According to r2SCAN+rVV10 with HSE06 band edges, F-43m Li2AgSb (110) on top of F-43m InP (110) has a valence offset (film less substrate) of 1.39 eV and a conduction offset (film less substrate) of 0.674 eV.
According to r2SCAN+rVV10 with HSE06 band edges, P2_13 OsSi (110) on top of P3_221 SiO2 (01-11) has a valence offset (film less substrate) of 4.40 eV and a conduction offset (film less substrate) of -2.67 eV.
According to r2SCAN+rVV10 with HSE06 band edges, P4_2/mnm MnO2 (100) on top of I4/mmm SnF4 (001) has a valence offset (film less substrate) of 1.82 eV and a conduction offset (film less substrate) of -1.94 eV.
At the r2SCAN+rVV10 with HSE06 band edges level, R-3 La4Ti3O12 (10-14) on top of Pnma Cs2S (100) shows a valence offset (film less substrate) of -0.885 eV and a conduction offset (film less substrate) of 0.392 eV.
At the r2SCAN+rVV10 with HSE06 band edges level, P-42_1m BaS3 (100) on top of P4_2/mnm SnO2 (110), lattice match 2 shows a valence offset (film less substrate) of 2.00 eV and a conduction offset (film less substrate) of 1.60 eV.
According to r2SCAN+rVV10 with HSE06 band edges, I4/mmm Sr2ZnN2(001) on Fd-3m Ge(110), fit 2 has a valence offset (film less substrate) of -0.459 eV and a conduction offset (film less substrate) of 0.491 eV.
According to r2SCAN+rVV10 with HSE06 band edges, I4_1/a BaAu2O4 (101) on top of P6_3/mmc TlInS2 (0001) has a valence offset (film less substrate) of -0.938 eV and a conduction offset (film less substrate) of 1.28 eV.
At the r2SCAN+rVV10 with HSE06 band edges level, P-1 HfZrO4(001) [baddeleyite (001)] on Fm-3m SrO(100) shows a valence offset (film less substrate) of -0.505 eV and a conduction offset (film less substrate) of 0.0881 eV.